First-principles data

K₂RbBiI₆ (potassium rubidium bismuth iodide) (space group #225)
functional: PBE
calculated VBM–CBM gap: 2.80 eV

2H-zinc sulfide, initially wurtzite
functional: PBE
calculated direct band gap: 2.259 eV
experimental value: band gap 3.91 eV (2H, 2 K, gap at Gamma)

rhombohedral Pd$_{4}$Ni$_{3}$ (space group R$\bar{3}$m)
functional: MACE-MPA-0 (machine-learned potential)
C$_{44}$: 59.03 GPa

hexagonal AlGa$_{3}$B$_{4}$N$_{4}$P$_{4}$ (space group P$\bar{6}$m2), (0001) plane strained biaxially by +1%
functional: optB88-vdW
conduction-band effective mass: 0.12 mₑ